crystal, symmetry, theory, result
lanthanum iridium silicide LaIr3Si7, R-3c, r2SCAN meta-GGA, average La Bader charge 1.61 e; average Ir Bader charge -1.61 e; average Si Bader charge 0.46 e
A15 V3As, Pm-3n, r2SCAN meta-GGA, average V Bader charge 0.50 e; average As Bader charge -1.49 e
lithium molybdenum oxide Li5MoO5, C2/m, r²SCAN+U, average Li Bader charge 0.89 e; average Mo Bader charge 2.65 e; average O Bader charge -1.42 e
lanthanum tantalum nitride LaTaN3, P21/c, r2SCAN meta-GGA, average La Bader charge 1.94 e; average Ta Bader charge 2.53 e; average N Bader charge -1.49 e
SrAg2F11, I4/mcm, r2SCAN meta-GGA, average Ag Bader charge 1.92 e; average Sr Bader charge 1.79 e; average F Bader charge -0.51 e
Zr-Ag-Zn compound ZrAgZn, C2/m, r2SCAN meta-GGA, average Zr Bader charge 1.23 e; average Ag Bader charge -0.64 e; average Zn Bader charge -0.59 e
Ba-Ir-Sn compound Ba2Ir3Sn5, Ibam, r2SCAN meta-GGA, average Ba Bader charge 1.24 e; average Ir Bader charge -1.23 e; average Sn Bader charge 0.24 e
cesium actinium zinc oxide CsAcZnO3, P21/m, r2SCAN meta-GGA, average Cs Bader charge 0.83 e; average Zn Bader charge 1.17 e; average Ac Bader charge 2.20 e; average O Bader charge -1.40 e